DFT results

With HSE06, we obtain for an N atom (bonded to 1 H at 1.02 Å, 1 N at 1.70 Å and 2 Si at 1.75 Å; 1.7 Å from the defect's centre; 2.2 Å into the amorphous Si3N4 from the interface) at an N dangling bond (backed by two Si) (charge +1; 1.1 Å into the amorphous Si3N4 from the interface) in a stack of model 2 of the SiO₂/Si₃N₄ interface (remark: one small model of the interface) a ground-state intrinsic atomic orbital (IAO) charge on the nitrogen atom of -0.67 e.

Calculations on an N atom (bonded to 3 Si at 1.71 to 1.80 Å; 0.0 Å from the defect's centre; 3.2 Å into the amorphous Si3N4 from the interface at the metal face (0001) of Al0.25Ga0.75N) at an N dangling bond (backed by two Si) (charge -1; 3.2 Å into the amorphous Si3N4 from the interface at the metal face (0001) of Al0.25Ga0.75N) in a stack of Si₃N₄/Al₀.₂₅Ga₀.₇₅N (polar faces) with HSE06 (remark: one small model of the interface; the defect has rebonded away from its first site) yield a ground-state intrinsic atomic orbital (IAO) charge on the nitrogen atom of -1.14 e.